formula & space group & theory & shear modulus (Hill average) [GPa] & Young's modulus (Hill average) [GPa] & elastic constant C11 [GPa] & elastic constant C12 [GPa] & elastic constant C13 [GPa] & elastic constant C33 [GPa] \\
\hline
MoRu2Ni & P4/mmm, no. 123 & MACE-MPA-0 (machine-learned potential) & 127.9 & 334.3 & 434.1 & 209.6 & 233.3 & 376.4 \\